Compound, System, Method, Remark, Energy of the heaped or upright form less the flat-lying form [eV]
Ti 3-atom cluster on α-cristobalite SiO2(101) with 4.9 F per square nanometre, non-reacted adsorption configuration, r2SCAN+rVV10, this method missed its lab check; rests on an intact structure that is metastable against reacting with the surface; the flat form isn't level, 0.01